Compound; Symmetry; Functional; Remark; Magnetic moment [Bohr magnetons per atom]
KNiSn3; I4mm; r2SCAN+rVV10; -; 0.0
Heusler YCu2In; Fm-3m; DFT-PBE; -; 0.0
kieserite (MgSO4·H2O); -; DFT-r2SCAN; -; 0.0
K3Br2Cl; I4/mmm; DFT-r2SCAN; -; 0.0
Ba(BrO3)2; Fdd2; DFT-r2SCAN; -; 0.0
BaAsSe3; P2_1/c; r2SCAN+rVV10; -; 0.0
PtB; P6_3/mmc; r2SCAN+rVV10; -; 0.0
corundum-type Tm2S3; -; DFT-r2SCAN; 4f moments left out; 0.0
K2Pd3As; R-3m; DFT-r2SCAN; -; 0.0
BaMo2As2; P-3m1; DFT-r2SCAN; -; 0.0
Ac2Ru; I4/mcm; DFT-PBE; -; 0.0
DyAcSi; Pnma; DFT-r2SCAN; 4f moments left out; 0.0